SeS (C2), holes | HSE06 with spin–orbit coupling | Seebeck coefficient α for a doping density of 1e+18/cm³ at room temperature 592 μV/K | Seebeck coefficient α for a doping density of 1e+19/cm³ at room temperature 395 μV/K | Seebeck coefficient α for a doping density of 1e+20/cm³ at room temperature 207 μV/K | Seebeck coefficient α for a doping density of 1e+21/cm³ at room temperature 70 μV/K